Relaxed structures from a DFT study of the aqueous cleavage of the Si-O bond of SiF3-OSi(OH)F2 (a cluster model of SiO2) by HF with H3O⁺; 3 further explicit waters, its parts already together

They can include metastable forms and fragments. Learned potentials proposed many of the starting structures.

The products' complex (6 F, 11 H, 6 O and 2 Si atoms, charge +1, singlet), relaxed in B3LYP-D4 in a continuum of water:
25
pbc="F F F"
O 2.294 -0.703 0.665
Si 1.516 -1.888 1.444
F 1.117 -1.478 2.928
F 2.49 -3.135 1.637
O 0.228 -2.277 0.56
Si -2.007 0.619 1.259
F -2.746 -0.745 0.81
F -0.403 0.653 1.455
F -2.766 2.043 1.292
F -2.288 0.328 2.859
O 0.134 2.721 -1.104
O -0.506 -1.037 -1.804
O -1.759 0.921 -0.555
O 1.501 0.546 -1.573
H 3.212 -0.473 0.89
H 1.865 0.181 -0.717
H -0.485 -2.838 0.906
H 0.038 3.327 -1.859
H 0.415 3.272 -0.354
H 1.065 1.442 -1.377
H -0.3 -1.688 -1.096
H -1.157 1.688 -0.778
H -1.406 0.142 -1.082
H 0.739 -0.091 -1.815
H -0.791 -1.53 -2.589
